Computed values

CaAcAsTe (R3m) by r2SCAN+rVV10 -> closest Ca–As contact distance 3.08 Å, closest Ac–As contact distance 3.10 Å, closest Ca–Te contact distance 3.23 Å
Zr3Co6Ga2 (Im-3m, cubic) by r2SCAN -> closest Co–Ga contact distance 2.42 Å, closest Zr–Co contact distance 2.67 Å
Ti3GeCN (P-3m1) by r2SCAN -> closest Ti–C contact distance 2.08 Å, closest Ti–N contact distance 2.10 Å, closest Ti–Ge contact distance 2.71 Å
WPt6Ag (P4/mmm) by r2SCAN -> closest Pt–Pt contact distance 2.73 Å, closest W–Pt contact distance 2.73 Å, closest Pt–Ag contact distance 2.81 Å
Sc4Bi3Te (Cmmm, orthorhombic) by r2SCAN+rVV10 -> closest Sc–Bi contact distance 2.96 Å, closest Sc–Te contact distance 2.99 Å
Cs4GeSe4 (P42/nmc, tetragonal) by r2SCAN+rVV10 -> closest Ge–Se contact distance 2.37 Å, closest Cs–Se contact distance 3.61 Å
SrHfAs2 (R3m, rhombohedral) by r2SCAN+rVV10 -> closest Hf–As contact distance 2.73 Å, closest Sr–As contact distance 3.07 Å
MgIr5Al4 (P4/mmm, tetragonal) by r2SCAN -> closest Ir–Al contact distance 2.53 Å, closest Mg–Ir contact distance 2.68 Å
Hf2ZnN (P63/mmc, hexagonal) by r2SCAN -> closest Hf–N contact distance 2.23 Å, closest Hf–Zn contact distance 2.90 Å
YPd2Bi (Pmmn, orthorhombic) by r2SCAN -> closest Y–Pd contact distance 2.88 Å, closest Pd–Bi contact distance 2.90 Å
Bi2MnFeO6 (P1, triclinic) by r2SCAN+U -> closest Mn–O contact distance 1.91 Å, closest Fe–O contact distance 1.94 Å, closest Bi–O contact distance 2.22 Å
CuMg(SeO3)2 (C2/m, monoclinic) by r2SCAN+U -> closest Se–O contact distance 1.63 Å, closest Cu–O contact distance 1.95 Å, closest Mg–O contact distance 2.03 Å
Y2Pt3P (Fmmm, orthorhombic) by r2SCAN -> closest Pt–P contact distance 2.31 Å, closest Y–Pt contact distance 3.05 Å
RbMgInAs2 (C2/m, monoclinic) by r2SCAN+rVV10 -> closest Mg–As contact distance 2.62 Å, closest In–As contact distance 2.64 Å, closest Rb–As contact distance 3.45 Å
Mg6ZnCrO8 (P4/mmm, tetragonal) by r2SCAN+U -> closest Mg–O contact distance 2.07 Å, closest Cr–O contact distance 2.12 Å, closest Zn–O contact distance 2.12 Å
Sc5In2Si2 (Cmce) by r2SCAN -> closest Si–Si contact distance 2.50 Å, closest Sc–Si contact distance 2.70 Å, closest Sc–In contact distance 2.96 Å